Calculated properties

Na2MnSnSe4 (I-4) was studied in r²SCAN+rVV10, where its NN Mn–Se separation equals 2.51 Å, its NN Sn–Se separation equals 2.54 Å and its NN Na–Se separation equals 2.83 Å.

PdAu$_6$In (P$\bar{6}$m2, #187) was studied in r2SCAN meta-GGA, where its NN Au–Au separation equals 2.87 Å, its NN Au–In separation equals 2.90 Å and its NN Pd–Au separation equals 2.90 Å.

Within r2SCAN meta-GGA, LaAgGa$_2$ (Cmcm, #63) is found to have a NN Ga–Ga separation of 2.55 Å, a NN Ag–Ga separation of 2.86 Å and a NN La–Ga separation of 3.16 Å.

Y5AuIn4 (P4/mmm) was studied in r2SCAN meta-GGA, where its NN Y–Au separation equals 3.09 Å and its NN Y–In separation equals 3.28 Å.

Within r²SCAN+U, TaCoSr2O6 (C2/m) is found to have a NN Co–O separation of 1.92 Å, a NN Ta–O separation of 1.97 Å and a NN Sr–O separation of 2.73 Å.

PtCu$_5$Al$_6$ (Immm, #71) was studied in r2SCAN meta-GGA, where its NN Cu–Al separation equals 2.52 Å and its NN Pt–Al separation equals 2.60 Å.

Within r²SCAN+rVV10, Pb3SnBr6Cl2 (C2/m) is found to have a NN Pb–Cl separation of 2.90 Å and a NN Sn–Br separation of 2.97 Å.

Within r2SCAN meta-GGA, YRhZn (Pnma, #62) is found to have a NN Rh–Zn separation of 2.60 Å and a NN Y–Rh separation of 2.90 Å.

Within r2SCAN meta-GGA, ScIr$_3$B (Pm$\bar{3}$m, #221) is found to have a NN Ir–B separation of 2.06 Å and a NN Sc–Ir separation of 2.91 Å.

Within r2SCAN meta-GGA, Co2TiIn (Fm-3m) is found to have a NN Co–In separation of 2.63 Å and a NN Co–Ti separation of 2.63 Å.

ScTiAl$_6$ (P4/mmm, #123) was studied in r2SCAN meta-GGA, where its NN Al–Al separation equals 2.81 Å, its NN Ti–Al separation equals 2.81 Å and its NN Sc–Al separation equals 2.84 Å.

Ni$_3$Pt$_4$Sn (I4/mmm, #139) was studied in r2SCAN meta-GGA, where its NN Ni–Pt separation equals 2.60 Å and its NN Pt–Sn separation equals 2.76 Å.

Bi$_2$PdAuO$_6$ (P2$_1$/c, #14) was studied in r2SCAN meta-GGA, where its NN Au–O separation equals 2.01 Å, its NN Pd–O separation equals 2.01 Å and its NN Bi–O separation equals 2.22 Å.

Within r2SCAN meta-GGA, ordered NiIn$_{0.5}$Al$_{0.5}$ (P4/mmm, #123) is found to have a NN Ni–Al separation of 2.47 Å and a NN Ni–In separation of 2.73 Å.

K$_2$NaLiO$_2$ (Ibam, #72) was studied in r2SCAN meta-GGA, where its NN Li–O separation equals 2.11 Å, its NN Na–O separation equals 2.31 Å and its NN K–O separation equals 2.65 Å.

LiCdSBr (P3m1, #156) was studied in r²SCAN+rVV10, where its NN Li–S separation equals 2.39 Å, its NN Cd–S separation equals 2.49 Å and its NN Li–Br separation equals 2.55 Å.

Ba$_5$Si (C2/m, #12) was studied in r2SCAN meta-GGA, where its NN Ba–Si separation equals 3.36 Å and its NN Ba–Ba separation equals 3.70 Å.

Within r²SCAN+rVV10, Li$_3$LuI$_6$ (C2, #5) is found to have a NN Li–I separation of 2.91 Å and a NN Lu–I separation of 2.97 Å.

orthorhombic copper(II) tantalate (Pmmm, #47) was studied in r²SCAN+U, where its NN Ta–O separation equals 1.92 Å and its NN Cu–O separation equals 1.97 Å.

La$_2$Ir$_2$Al$_3$ (C2/m, #12) was studied in r2SCAN meta-GGA, where its NN Ir–Al separation equals 2.57 Å and its NN La–Ir separation equals 3.05 Å.

Within r²SCAN+U, Cu3TiF8 (P1) is found to have a NN Ti–F separation of 1.86 Å and a NN Cu–F separation of 1.89 Å.

ZnFeO(BO$_3$) (Pmc2$_1$, #26) was studied in r²SCAN+U, where its NN B–O separation equals 1.35 Å, its NN Fe–O separation equals 1.89 Å and its NN Zn–O separation equals 2.01 Å.

SrPd$_2$GeAs (I4mm, #107) was studied in r2SCAN meta-GGA, where its NN Pd–Ge separation equals 2.52 Å, its NN Ge–As separation equals 2.56 Å and its NN Sr–As separation equals 3.34 Å.

Ca$_3$Au$_2$Zn$_2$As$_4$ (P$\bar{3}$m1, #164) was studied in r2SCAN meta-GGA, where its NN Au–As separation equals 2.50 Å, its NN Zn–As separation equals 2.56 Å and its NN Ca–As separation equals 3.06 Å.

Within r2SCAN meta-GGA, CeEu$_2$B$_2$N$_4$ (Immm, #71) is found to have a NN B–N separation of 1.46 Å, a NN Eu–N separation of 2.50 Å and a NN Ce–N separation of 2.61 Å.

Within r2SCAN meta-GGA, Ba$_5$Pt$_2$Zn$_5$ (C2/m, #12) is found to have a NN Pt–Zn separation of 2.55 Å, a NN Zn–Zn separation of 3.31 Å, a NN Ba–Zn separation of 3.32 Å and a NN Ba–Pt separation of 3.33 Å.

Within r²SCAN+U, PbCo(SO$_4$)$_2$ (C2/m, #12) is found to have a NN S–O separation of 1.45 Å, a NN Co–O separation of 2.05 Å and a NN Pb–O separation of 2.60 Å.

Within r²SCAN+rVV10, K$_2$TlTe$_2$ (Ibam, #72) is found to have a NN Tl–Te separation of 3.05 Å and a NN K–Te separation of 3.48 Å.

Within r2SCAN meta-GGA, LaAuGa$_3$ (I4mm, #107) is found to have a NN Au–Ga separation of 2.51 Å and a NN La–Ga separation of 3.26 Å.

Zn$_3$In (Cmcm, #63) was studied in r2SCAN meta-GGA, where its NN Zn–Zn separation equals 2.53 Å and its NN Zn–In separation equals 2.85 Å.

Sc$_3$Zn$_2$Al$_3$ (Cmcm, #63) was studied in r2SCAN meta-GGA, where its NN Zn–Al separation equals 2.49 Å and its NN Sc–Al separation equals 2.92 Å.

Within r2SCAN meta-GGA, ScSnH (P-6m2) is found to have a NN Sc–H separation of 1.96 Å and a NN Sc–Sn separation of 3.14 Å.